Cu7MgGe8O24 (P2/m), temperature: 300 by Boltzmann equation in r2SCAN → mean width of the phonons, as a share of their frequency, in r2SCAN at 300 K 2.2 %, share of the lattice thermal conductivity that is tunnelling between modes at 300 K by the Boltzmann equation in r2SCAN 8.00 %
CsInO₂ (cesium indium oxide) (Pbca), temperature: 300 by Boltzmann equation in r2SCAN → mean width of the phonons, as a share of their frequency, in r2SCAN at 300 K 16.6 %
TlPb₆BiNiSi₆O₂₁ (R3c), temperature: 300 by Boltzmann equation in r2SCAN → mean width of the phonons, as a share of their frequency, in r2SCAN at 300 K 5.6 %, share of the lattice thermal conductivity that is tunnelling between modes in r2SCAN at 300 K 59 %
Al₂SnSi₂O₈ (C2/c), temperature: 300 by Boltzmann equation in r2SCAN → mean width of the phonons, as a share of their frequency, in r2SCAN at 300 K 2.2 %, share of the lattice thermal conductivity that is tunnelling between modes at 300 K by the Boltzmann equation in r2SCAN 25.93 %